Computed values

Formula & Symmetry & System & Functional & Result \\
\hline
orthorhombic Mn2Fe4GeGa & Amm2 & - & HSEsol & density of states within about 0.4 eV of the Fermi energy 0.471 states/eV per atom; electron spin polarization in an energy window around EF -43.32 %; highest spin magnetic moment among all atomic sites 3.402 μB \\
trigonal Hf2Mo2C3Si & P3m1 & iron on the molybdenum site (Fe_Mo) (site 3 of 4), x_Fe = 8.33% & r2SCAN-L & density of states within about 0.4 eV of the Fermi energy 0.416 states/eV per atom \\